Calculated properties

Formula & Space group & Case & Functional & Result \\
\hline
GdGaO3 & C2/m & - & SevenNet-0 (machine-learned potential) & highest Γ-point phonon frequency of the simulation cell 657.2 cm⁻¹ \\
NbScSi & I4/mmm & (100) surface plane, film thickness 3.8 Å & DFT-PBEsol & work function φ 3.64 eV \\